Simulation summary

Calculations on C_B in Li₃Zr₂Ir₃B (R3m) (1 in 4) with DFT (LDA) yield a mean density of states in a window of roughly ±0.4 eV centred on EF of 0.476 states/eV per atom. With vdW-DF-cx, we obtain for YNi₂Pt₃ (Cmmm) a mean density of states in a window of roughly ±0.4 eV centred on EF of 0.938 states/eV per atom and a maximum site-projected spin moment of 0.002 μ_B.